First-principles data

α-NbPt3, geometry optimized at the r²SCAN level, axis convention a < c < b by LAK => ballistic conductance per unit area across the (001) plane 0.308 ×10¹⁵ S/m², ballistic conductance per unit area across the (100) plane 0.546 ×10¹⁵ S/m², ballistic conductance per unit area across the (010) plane 0.574 ×10¹⁵ S/m², ballistic conductance per unit area across the (110) plane 0.551 ×10¹⁵ S/m², ballistic conductance per unit area across the (101) plane 0.471 ×10¹⁵ S/m², ballistic conductance per unit area across the (011) plane 0.462 ×10¹⁵ S/m²
CaPd5 (space group P6/mmm) by r2SCAN + spin-orbit coupling (remark: not checked against measurements) => ballistic conductance per unit area across the (0001) plane 0.887 ×10¹⁵ S/m², ballistic conductance per unit area across the (10-10) plane 0.604 ×10¹⁵ S/m², ballistic conductance per unit area across the (11-20) plane 0.617 ×10¹⁵ S/m², ballistic conductance per unit area across the (10-11) plane 0.847 ×10¹⁵ S/m², mean ballistic G/A, averaged over all planes 0.764 ×10¹⁵ S/m²